Formula; Method; First-electron trap depth [eV]; First-electron optical trap depth [eV]; Effective correlation energy U [eV]; Binding energy E_b [eV]
threefold vacancy beside La and Mg in polar HfO2 at Δμ(O) = −2 eV; r²SCAN (Freysoldt); 1.06; 1.99; 0.891; 3.10